Cd5Se2Te3 (space group Cm, monoclinic), neutral selenium antisite on the tellurium site (SeTe) (site 2 of 3), calculated in a cell of 30 atoms | HSE06@PBE | calculated widest gap near the Fermi level 1.216 eV | calculated gap between filled and empty levels 1.216 eV [experiment: undoped CdSe0.4Te0.6 (alloy): band gap = 1.32 eV (minimum of gap versus composition)]